Simulation summary

Formula	Case	Method	Remark	Result
Si3N4/Ir(100) interface with fcc Ir and a thin melt-quenched Si3N4 layer	film areal density 47×10¹⁴ cm⁻², averaged over 2 structural models, A = 118 Å²	r2SCAN + Boltzmann transport	this method missed its lab check; a learned potential made the layer	diffuseness 1 - p of electron scattering (share of drift momentum lost, 0 if specular) 0.887; added resistivity times thickness per surface of a thick film 6.57 μΩ cm nm
C2/m CuAl(20-1), Al termination, smooth bare surface	cut with its top layer 0.51 Å above the next (Al) layer, termination variant 1, primitive surface cell, cell with β = 125°	r2SCAN + Boltzmann transport	this method missed its lab check on pure metals	diffuseness 1 - p of electron scattering (share of drift momentum lost, 0 if specular) 0.674; added resistivity times thickness per surface of a thick film (averaged over current directions) 16.07 μΩ cm nm; added resistivity times thickness per surface of a thick film (current along [010]) 8.18 μΩ cm nm; added resistivity times thickness per surface of a thick film (current along [102]) 23.98 μΩ cm nm; diffuseness 1 - p of electron scattering (share of drift momentum lost, 0 if specular) (before relaxation) 0.672; added resistivity times thickness per surface of a thick film (if it were fully diffuse) 23.84 μΩ cm nm
L12 Al3Li(111) with 16.2 O atoms per nm², deposited at random and annealed	mean of 2 samples, 111 Å² surface cell	r2SCAN + Boltzmann transport	this method missed its lab check on pure metals	diffuseness 1 - p of electron scattering (share of drift momentum lost, 0 if specular) 0.897; added resistivity times thickness per surface of a thick film 12.98 μΩ cm nm
D022 Al3Hf(112) under a thin melt-quenched SiO2 layer	film areal density 39×10¹⁴ cm⁻², averaged over 2 structural models, A = 116 Å²	PBEsol + Boltzmann transport	the same calculation in r2SCAN missed its lab check on pure metals; a learned potential made the layer	diffuseness 1 - p of electron scattering (share of drift momentum lost, 0 if specular) 0.891; added resistivity times thickness per surface of a thick film (averaged over current directions) 23.55 μΩ cm nm; added resistivity times thickness per surface of a thick film (current along [11-1]) 27.84 μΩ cm nm; added resistivity times thickness per surface of a thick film (current along [1-10]) 19.24 μΩ cm nm
Co/Si-terminated B20 CoSi(100) with a flat, clean surface	cut with its top layer 0.87 Å above the next (Co/Si) layer, primitive surface cell	r2SCAN + Boltzmann transport	this method missed its lab check on pure metals; leaves out conduction by topological surface states	diffuseness 1 - p of electron scattering (share of drift momentum lost, 0 if specular) 0.147; added resistivity times thickness per surface of a thick film (averaged over current directions) 30.02 μΩ cm nm; added resistivity times thickness per surface of a thick film (current along the less resistive of two perpendicular surface axes) 28.67 μΩ cm nm; added resistivity times thickness per surface of a thick film (current along the more resistive of two perpendicular surface axes) 31.36 μΩ cm nm; diffuseness 1 - p of electron scattering (share of drift momentum lost, 0 if specular) (before relaxation) 0.142; added resistivity times thickness per surface of a thick film (if it were fully diffuse) 204.40 μΩ cm nm
Al/Mo(211) (bcc) with one Al adatom per cell	146 Å² surface supercell	LAK + Boltzmann transport	the same calculation in r2SCAN missed its lab check	diffuseness 1 - p of electron scattering (share of drift momentum lost, 0 if specular) 0.568; added resistivity times thickness per surface of a thick film (averaged over current directions) 6.74 μΩ cm nm; added resistivity times thickness per surface of a thick film (current along [1-1-1]) 6.13 μΩ cm nm; added resistivity times thickness per surface of a thick film (current along [01-1]) 7.35 μΩ cm nm; diffuse-scattering cross-section per defect 29.9 Å²; rise in resistivity times thickness over the clean surface's, scaled to one defect per nm² 3.54 μΩ cm nm
CsCl-structured ScAl(110) with 1 Cl adatom/cell	128 Å² surface supercell	PBEsol + Boltzmann transport	the same calculation in r2SCAN missed its lab check on pure metals; the bare face reconstructs in this cell	diffuseness 1 - p of electron scattering (share of drift momentum lost, 0 if specular) 0.141; added resistivity times thickness per surface of a thick film (averaged over current directions) 5.36 μΩ cm nm; added resistivity times thickness per surface of a thick film (current along [001]) 3.61 μΩ cm nm; added resistivity times thickness per surface of a thick film (current along [1-10]) 7.01 μΩ cm nm; diffuse-scattering cross-section per defect 12.3 Å²; rise in resistivity times thickness over the clean surface's, scaled to one defect per nm² 4.68 μΩ cm nm
TiN-capped bcc Mo(211), thin cap generated by melt-quench	film areal density 44×10¹⁴ cm⁻², averaged over 2 structural models, A = 146 Å²	LAK + Boltzmann transport	the same calculation in r2SCAN missed its lab check; a learned potential made the layer; so thin a layer can crystallize, which makes the result depend on the cell	diffuseness 1 - p of electron scattering (share of drift momentum lost, 0 if specular) 0.747; added resistivity times thickness per surface of a thick film (averaged over current directions) 8.86 μΩ cm nm; added resistivity times thickness per surface of a thick film (current along [1-1-1]) 7.90 μΩ cm nm; added resistivity times thickness per surface of a thick film (current along [01-1]) 9.82 μΩ cm nm